Computed values

Compound  Symmetry  System  Theory  Remark  Result
ordered Mg0.75Zn0.25InAsSe  R3m  -  PET-OMat-S (machine-learned potential)  -  Debye temperature from elastic wave velocities 238.8 K
SnN2  Pa-3  neutral N vacancy, 24-atom cell  r2SCAN+D3(BJ)-ATM  doubtful  total spin moment m_s of the cell 0.400 μB; max. atomic spin moment m_s 0.079 μB